Relaxed structures from a DFT study of Pd on Si's site at the perfect 60° dislocation in Si (Fd-3m)

They can include metastable forms and reference structures, such as a clean host or a free molecule. Learned potentials proposed many of the starting structures, and made any amorphous part.

The defect in the dipole's cell (PdSi575, charge +2), relaxed in r2SCAN:
576
Lattice="18.2425 -18.9558 -1.0481 21.6862 18.9558 0.6063 0 0 15.3992" pbc="T T T"
Si 23.894 -0.383 -0.22
Si 26.062 0.494 -0.242
Si 17.625 -2.757 -0.073
Si 19.82 -16.199 0.013
Si 22.106 -15.398 0.023
Si 20.056 -6.712 0.042
Si 22.27 -5.91 0.039
Si 15.473 -3.595 -0.002
Si 22.116 -3.542 -0.049
Si 24.333 -2.721 -0.03
Si 15.475 -15.431 0.068
Si 15.636 -13.08 0.138
Si 22.275 -13.028 0.071
Si 24.549 -12.261 0.108
Si 17.842 -12.248 0.088
Si 17.893 -9.886 0.104
Si 24.599 -9.863 0.103
Si 20.105 -9.078 0.077
Si 13.499 -6.834 0.143
Si 26.854 -6.625 0.11
Si 15.642 -5.948 0.08
Si 29.115 -3.252 0.122
Si 11.297 -3.176 0.138
Si 13.539 -9.152 0.174
Si 26.854 -9.057 0.159
Si 29.103 -5.723 0.171
Si 11.34 -9.887 0.346
Si 10.891 -0.927 0.326
Si 31.56 -2.625 0.379
Si 9.129 -6.146 0.478
Si 38.797 -0.424 0.521
Si 32.282 -0.329 0.529
Si 34.542 0.392 0.547
Si 6.915 -6.795 0.604
Si 9.145 -3.86 0.592
Si 34.944 2.731 0.737
Si 4.997 -2.746 0.759
Si 30.793 3.844 0.922
Si 33.023 6.763 0.887
Si 5.435 -0.409 0.971
Si 7.708 0.315 1.037
Si 1.145 0.411 0.977
Si 30.806 6.124 1.02
Si 8.397 2.625 1.132
Si 28.601 9.854 1.135
Si 29.219 0.787 1.345
Si 28.679 3.036 1.303
Si 10.838 3.296 1.337
Si 10.838 5.75 1.291
Si 26.462 6.764 1.297
Si 13.086 9.067 1.31
Si 26.41 9.094 1.288
Si 24.307 13.063 1.347
Si 17.673 5.914 1.427
Si 24.297 5.938 1.387
Si 13.091 6.641 1.354
Si 19.886 6.709 1.424
Si 19.836 9.074 1.398
Si 15.343 9.864 1.372
Si 22.048 9.877 1.371
Si 22.099 12.237 1.397
Si 15.392 12.259 1.376
Si 17.666 13.021 1.415
Si 24.465 15.416 1.425
Si 15.617 2.729 1.487
Si 22.307 2.749 1.529
Si 17.828 3.548 1.505
Si 24.455 3.591 1.47
Si 17.836 15.39 1.471
Si 20.121 16.188 1.48
Si 13.972 -0.451 1.667
Si 20.559 -0.406 1.699
Si 16.113 0.392 1.652
Si 22.748 0.411 1.695
Si 27.234 -0.295 1.758
Si 18.753 -15.4 1.948
Si 18.758 -3.56 1.868
Si 25.551 -3.495 1.929
Si 14.374 -2.801 1.915
Si 20.947 -2.754 1.854
Si 16.517 -16.237 1.976
Si 18.929 -13.038 2.004
Si 21.168 -12.235 1.996
Si 21.222 -9.865 2.003
Si 16.8 -9.093 2.034
Si 23.46 -9.074 2.017
Si 16.742 -6.738 2.006
Si 23.424 -6.694 1.976
Si 18.928 -5.922 1.959
Si 25.659 -5.878 2.013
Si 12.361 -3.906 2.045
Si 27.793 -2.613 1.991
Si 14.583 -12.257 2.071
Si 14.616 -9.921 2.097
Si 27.975 -9.91 2.104
Si 30.231 -6.603 2.126
Si 12.436 -6.188 2.119
Si 10.237 -9.165 2.306
Si 32.525 -5.883 2.252
Si 32.655 -3.5 2.302
Si 10.231 -6.866 2.367
Si 34.999 -2.765 2.361
Si 31.307 0.681 2.402
Si 5.869 -5.969 2.549
Si 8.128 -2.95 2.549
Si 35.526 -0.438 2.471
Si 37.784 0.377 2.472
Si 5.943 -3.642 2.655
Si 33.976 3.622 2.685
Si 10.844 -0.893 2.771
Si 31.779 2.946 2.785
Si 34.066 5.949 2.785
Si 2.191 -0.397 2.905
Si 4.477 0.407 2.938
Si 8.566 -0.666 2.958
Si 4.951 2.746 2.997
Si 29.715 6.829 2.983
Si 29.696 9.128 3.042
Si 7.297 3.471 3.059
Si 7.419 5.864 3.09
Si 27.559 6.012 3.221
Si 9.707 6.608 3.192
Si 11.962 9.915 3.213
Si 25.319 9.912 3.206
Si 12.143 2.63 3.316
Si 27.662 3.682 3.315
Si 14.281 5.882 3.299
Si 16.516 6.693 3.338
Si 23.191 6.729 3.309
Si 16.48 9.073 3.306
Si 23.137 9.083 3.29
Si 18.719 9.86 3.322
Si 18.774 12.229 3.338
Si 25.352 12.243 3.253
Si 21.015 13.03 3.33
Si 25.558 2.789 3.404
Si 14.39 3.499 3.375
Si 21.173 3.556 3.433
Si 21.006 5.916 3.353
Si 21.195 15.391 3.396
Si 23.438 16.219 3.375
Si 12.688 0.311 3.495
Si 18.988 2.75 3.45
Si 17.225 -0.418 3.614
Si 19.395 0.403 3.599
Si 23.924 -0.393 3.658
Si 26.092 0.48 3.663
Si 15.484 -3.597 3.841
Si 22.109 -3.551 3.802
Si 17.635 -2.761 3.782
Si 24.328 -2.739 3.822
Si 19.819 -16.198 3.866
Si 15.471 -15.433 3.912
Si 22.101 -15.393 3.873
Si 22.271 -13.026 3.92
Si 17.843 -12.251 3.938
Si 20.104 -9.082 3.926
Si 20.052 -6.716 3.89
Si 15.643 -5.953 3.935
Si 22.267 -5.919 3.888
Si 11.219 -2.993 3.851
Si 15.634 -13.078 3.98
Si 24.544 -12.262 3.956
Si 17.891 -9.889 3.954
Si 24.593 -9.868 3.952
Si 26.85 -9.069 4.01
Si 13.514 -6.872 4.047
Si 26.843 -6.645 3.962
Si 29.096 -5.759 4.027
Si 29.09 -3.312 3.977
Si 13.546 -9.182 4.053
Si 11.339 -9.906 4.201
Si 31.524 -2.654 4.212
Si 9.139 -6.096 4.317
Si 32.14 -0.336 4.315
Si 6.924 -6.759 4.449
Si 9.138 -3.798 4.417
Si 38.814 -0.432 4.387
Si 34.452 0.398 4.373
Si 5.02 -2.748 4.625
Si 34.934 2.731 4.581
Si 33.017 6.742 4.741
Si 1.137 0.415 4.828
Si 30.808 3.781 4.778
Si 5.533 -0.421 4.862
Si 30.803 6.077 4.87
Si 7.877 0.293 4.975
Si 8.429 2.631 4.993
Si 28.6 9.89 4.985
Si 10.844 5.755 5.145
Si 26.431 6.84 5.106
Si 26.398 9.153 5.116
Si 10.853 3.304 5.196
Si 24.294 5.941 5.228
Si 13.094 6.643 5.205
Si 13.086 9.069 5.16
Si 19.834 9.075 5.248
Si 15.345 9.859 5.226
Si 22.047 9.882 5.22
Si 15.396 12.249 5.231
Si 22.099 12.242 5.248
Si 24.313 13.056 5.203
Si 15.602 2.729 5.332
Si 28.719 2.96 5.288
Si 24.447 3.587 5.31
Si 17.667 5.912 5.276
Si 19.882 6.708 5.273
Si 17.669 13.013 5.268
Si 17.844 15.378 5.327
Si 24.479 15.414 5.286
Si 20.124 16.183 5.333
Si 22.296 2.751 5.369
Si 17.818 3.542 5.352
Si 13.839 -0.498 5.487
Si 20.544 -0.412 5.538
Si 16.008 0.38 5.482
Si 22.71 0.408 5.523
Si 18.756 -3.568 5.722
Si 20.942 -2.759 5.704
Si 27.249 -0.325 5.652
Si 16.508 -16.236 5.826
Si 18.749 -15.404 5.802
Si 21.165 -12.24 5.849
Si 23.417 -6.702 5.829
Si 18.931 -5.927 5.81
Si 12.288 -3.738 5.806
Si 25.54 -3.507 5.783
Si 14.376 -2.806 5.752
Si 27.788 -2.641 5.847
Si 18.925 -13.042 5.857
Si 14.593 -12.276 5.926
Si 21.217 -9.87 5.855
Si 16.802 -9.095 5.886
Si 23.456 -9.082 5.869
Si 16.746 -6.739 5.857
Si 12.388 -6.063 5.934
Si 25.652 -5.889 5.867
Si 14.63 -9.95 5.957
Si 27.974 -9.912 5.956
Si 30.231 -6.613 5.982
Si 10.24 -9.146 6.146
Si 32.522 -5.88 6.099
Si 32.647 -3.494 6.144
Si 10.222 -6.845 6.207
Si 34.992 -2.764 6.204
Si 35.485 -0.43 6.295
Si 37.761 0.38 6.311
Si 31.377 0.646 6.282
Si 5.885 -5.96 6.409
Si 8.19 -2.949 6.424
Si 29.093 0.872 6.392
Si 5.988 -3.63 6.52
Si 33.996 3.622 6.542
Si 34.073 5.947 6.638
Si 2.166 -0.396 6.744
Si 31.81 2.933 6.651
Si 4.435 0.417 6.753
Si 4.947 2.749 6.84
Si 29.707 6.844 6.816
Si 8.769 -0.722 6.916
Si 7.295 3.484 6.9
Si 7.416 5.871 6.936
Si 29.701 9.143 6.879
Si 27.5 6.165 7.04
Si 9.706 6.61 7.042
Si 27.572 3.884 7.083
Si 23.138 9.089 7.137
Si 11.963 9.909 7.067
Si 25.327 9.905 7.072
Si 25.366 12.242 7.112
Si 12.147 2.598 7.176
Si 25.553 2.791 7.234
Si 14.388 3.488 7.23
Si 14.278 5.875 7.152
Si 21.005 5.917 7.201
Si 16.514 6.688 7.191
Si 23.19 6.737 7.15
Si 16.479 9.069 7.16
Si 18.717 9.857 7.175
Si 18.772 12.226 7.193
Si 21.012 13.026 7.184
Si 23.425 16.218 7.221
Si 18.98 2.749 7.296
Si 21.165 3.556 7.277
Si 21.187 15.387 7.251
Si 17.207 -0.417 7.43
Si 12.753 0.285 7.418
Si 19.382 0.4 7.43
Si 23.811 -0.404 7.488
Si 25.951 0.44 7.464
Si 17.622 -2.759 7.626
Si 19.817 -16.203 7.72
Si 22.103 -15.402 7.726
Si 20.047 -6.721 7.744
Si 22.26 -5.924 7.74
Si 15.47 -3.596 7.697
Si 22.1 -3.559 7.652
Si 24.31 -2.739 7.668
Si 15.472 -15.438 7.772
Si 15.632 -13.086 7.841
Si 22.272 -13.032 7.773
Si 17.838 -12.253 7.791
Si 24.546 -12.267 7.81
Si 17.888 -9.892 7.806
Si 24.593 -9.872 7.804
Si 20.1 -9.086 7.779
Si 13.498 -6.835 7.843
Si 26.843 -6.645 7.814
Si 15.641 -5.95 7.78
Si 29.094 -3.305 7.83
Si 11.298 -3.174 7.838
Si 13.539 -9.153 7.874
Si 26.849 -9.071 7.862
Si 29.096 -5.757 7.881
Si 11.339 -9.886 8.045
Si 10.893 -0.926 8.025
Si 31.536 -2.644 8.063
Si 9.13 -6.143 8.18
Si 38.782 -0.424 8.246
Si 32.214 -0.338 8.206
Si 34.489 0.389 8.246
Si 6.915 -6.79 8.307
Si 9.146 -3.858 8.293
Si 34.94 2.723 8.439
Si 4.998 -2.746 8.46
Si 30.79 3.836 8.601
Si 33.021 6.765 8.582
Si 5.438 -0.41 8.672
Si 7.71 0.314 8.738
Si 1.137 0.409 8.69
Si 30.806 6.119 8.705
Si 29.034 0.914 8.842
Si 8.397 2.625 8.832
Si 28.597 9.86 8.839
Si 28.624 3.162 8.99
Si 10.839 3.296 9.037
Si 10.838 5.75 8.992
Si 26.428 6.817 9.011
Si 13.086 9.064 9.012
Si 26.395 9.133 8.997
Si 24.309 13.058 9.049
Si 24.427 3.601 9.13
Si 17.672 5.914 9.127
Si 24.279 5.948 9.074
Si 13.092 6.639 9.055
Si 19.885 6.709 9.123
Si 19.836 9.073 9.098
Si 15.343 9.863 9.077
Si 22.048 9.877 9.071
Si 22.099 12.237 9.097
Si 15.391 12.258 9.084
Si 17.666 13.021 9.121
Si 24.467 15.412 9.126
Si 15.615 2.728 9.187
Si 22.283 2.75 9.214
Si 17.825 3.547 9.204
Si 17.832 15.39 9.182
Si 20.117 16.187 9.187
Si 13.973 -0.452 9.368
Si 20.511 -0.414 9.399
Si 27.163 -0.297 9.404
Si 16.114 0.392 9.353
Si 22.68 0.408 9.388
Si 18.749 -3.568 9.569
Si 25.539 -3.494 9.626
Si 14.373 -2.804 9.616
Si 20.935 -2.758 9.554
Si 16.504 -16.241 9.684
Si 18.745 -15.403 9.653
Si 18.925 -13.041 9.707
Si 21.164 -12.237 9.697
Si 21.219 -9.868 9.704
Si 16.792 -9.101 9.736
Si 23.457 -9.077 9.718
Si 16.735 -6.746 9.707
Si 23.42 -6.696 9.677
Si 18.921 -5.929 9.66
Si 25.654 -5.878 9.714
Si 12.36 -3.909 9.745
Si 27.779 -2.604 9.683
Si 14.567 -12.269 9.771
Si 14.607 -9.932 9.798
Si 27.974 -9.913 9.807
Si 30.23 -6.613 9.833
Si 12.434 -6.191 9.819
Si 10.233 -9.17 10.005
Si 32.518 -5.872 9.956
Si 32.631 -3.483 10.007
Si 31.129 0.691 10.018
Si 10.229 -6.87 10.068
Si 34.977 -2.758 10.064
Si 8.13 -2.949 10.25
Si 35.44 -0.42 10.197
Si 37.73 0.38 10.186
Si 5.868 -5.969 10.253
Si 5.945 -3.642 10.356
Si 33.943 3.602 10.375
Si 10.847 -0.894 10.471
Si 31.741 2.912 10.467
Si 34.047 5.931 10.481
Si 2.195 -0.4 10.608
Si 4.48 0.407 10.64
Si 8.569 -0.666 10.658
Si 4.953 2.745 10.698
Si 29.709 6.813 10.676
Si 29.696 9.117 10.739
Si 7.298 3.471 10.76
Si 7.419 5.863 10.792
Si 27.534 6.052 10.92
Si 9.707 6.606 10.894
Si 11.962 9.909 10.917
Si 25.315 9.918 10.926
Si 12.145 2.629 11.017
Si 27.614 3.731 10.998
Si 14.282 5.88 11.001
Si 16.518 6.692 11.041
Si 23.187 6.728 11.009
Si 16.481 9.072 11.009
Si 23.135 9.081 10.991
Si 18.721 9.858 11.024
Si 18.776 12.227 11.04
Si 25.351 12.247 10.963
Si 21.017 13.027 11.033
Si 25.514 2.827 11.061
Si 14.392 3.497 11.077
Si 21.169 3.557 11.131
Si 21.002 5.917 11.055
Si 21.196 15.388 11.098
Si 23.44 16.216 11.076
Si 12.69 0.311 11.197
Si 18.984 2.748 11.151
Si 17.219 -0.421 11.322
Si 23.862 -0.39 11.328
Si 19.387 0.401 11.311
Si 25.997 0.517 11.265
Si 15.48 -3.605 11.543
Si 22.105 -3.549 11.501
Si 17.63 -2.766 11.484
Si 24.319 -2.723 11.514
Si 19.819 -16.197 11.565
Si 15.444 -15.438 11.613
Si 22.101 -15.392 11.572
Si 22.272 -13.024 11.621
Si 17.834 -12.254 11.638
Si 20.101 -9.083 11.627
Si 20.051 -6.716 11.591
Si 15.634 -5.963 11.636
Si 22.265 -5.915 11.588
Si 11.22 -2.995 11.551
Si 15.622 -13.082 11.68
Si 24.544 -12.259 11.657
Si 17.888 -9.892 11.654
Si 24.594 -9.865 11.652
Si 26.849 -9.065 11.712
Si 13.504 -6.887 11.747
Si 26.843 -6.638 11.661
Si 29.09 -5.754 11.726
Si 29.085 -3.305 11.662
Si 13.527 -9.203 11.753
Si 11.318 -9.941 11.898
Si 31.487 -2.625 11.913
Si 9.138 -6.098 12.017
Si 6.925 -6.765 12.149
Si 9.138 -3.8 12.118
Si 38.805 -0.43 12.078
Si 31.904 -0.264 12.054
Si 34.312 0.418 12.097
Si 5.021 -2.748 12.326
Si 34.896 2.73 12.283
Si 32.98 6.698 12.438
Si 1.133 0.416 12.522
Si 30.731 3.685 12.465
Si 5.538 -0.422 12.561
Si 30.762 6.004 12.559
Si 7.88 0.293 12.675
Si 8.432 2.631 12.693
Si 28.602 9.881 12.684
Si 10.845 5.755 12.846
Si 26.437 6.826 12.834
Si 26.401 9.143 12.831
Si 28.633 2.778 12.861
Si 10.854 3.304 12.896
Si 24.292 5.943 12.931
Si 13.096 6.642 12.906
Si 13.087 9.067 12.862
Si 15.344 9.863 12.925
Si 22.049 9.876 12.924
Si 22.101 12.237 12.95
Si 15.394 12.256 12.93
Si 24.313 13.057 12.91
Si 15.606 2.727 13.035
Si 24.443 3.591 13.008
Si 17.669 5.909 12.979
Si 19.884 6.705 12.977
Si 19.835 9.072 12.95
Si 17.668 13.016 12.966
Si 17.837 15.382 13.023
Si 24.481 15.414 12.988
Si 20.12 16.183 13.029
Si 22.295 2.756 13.068
Si 17.823 3.541 13.057
Si 13.839 -0.5 13.191
Si 20.556 -0.408 13.25
Si 27.22 -0.174 13.174
Si 16.008 0.379 13.189
Si 22.725 0.416 13.233
Si 18.758 -3.567 13.422
Si 20.944 -2.756 13.406
Si 16.503 -16.233 13.518
Si 18.747 -15.4 13.497
Si 21.169 -12.23 13.547
Si 23.437 -6.67 13.527
Si 18.931 -5.927 13.51
Si 12.287 -3.743 13.507
Si 25.572 -3.43 13.473
Si 14.374 -2.809 13.453
Si 27.839 -2.51 13.512
Si 18.928 -13.036 13.554
Si 14.581 -12.282 13.626
Si 21.226 -9.857 13.553
Si 16.798 -9.098 13.584
Si 23.468 -9.06 13.568
Si 16.745 -6.741 13.557
Si 12.385 -6.068 13.634
Si 25.679 -5.838 13.563
Si 14.624 -9.955 13.656
Si 27.975 -9.907 13.655
Si 30.231 -6.602 13.679
Si 10.237 -9.159 13.844
Si 32.52 -5.864 13.795
Si 32.639 -3.472 13.838
Si 10.22 -6.854 13.905
Si 34.987 -2.754 13.898
Si 35.462 -0.417 13.966
Si 37.749 0.384 13.993
Si 5.886 -5.963 14.107
Si 8.19 -2.95 14.123
Si 31.195 0.669 14.148
Si 5.988 -3.633 14.219
Si 33.963 3.611 14.247
Si 34.059 5.936 14.34
Si 2.171 -0.394 14.434
Si 4.439 0.418 14.448
Pd 28.875 0.922 14.356
Si 31.764 2.93 14.371
Si 4.95 2.751 14.538
Si 29.716 6.821 14.511
Si 8.768 -0.723 14.616
Si 7.297 3.486 14.599
Si 7.418 5.873 14.636
Si 29.7 9.124 14.575
Si 27.539 6.066 14.729
Si 9.707 6.614 14.741
Si 27.628 3.753 14.754
Si 23.142 9.082 14.842
Si 11.963 9.917 14.766
Si 25.331 9.898 14.781
Si 25.368 12.238 14.817
Si 12.147 2.598 14.876
Si 25.545 2.814 14.949
Si 14.389 3.488 14.93
Si 14.279 5.874 14.853
Si 21.011 5.915 14.906
Si 16.514 6.688 14.89
Si 23.197 6.729 14.862
Si 16.478 9.069 14.857
Si 18.717 9.857 14.873
Si 18.772 12.225 14.889
Si 21.011 13.026 14.881
Si 21.187 15.387 14.945
Si 23.425 16.222 14.918
Si 18.992 2.749 15.001
Si 21.179 3.554 14.987
Si 17.217 -0.415 15.135
Si 12.75 0.284 15.119
Si 19.397 0.402 15.14
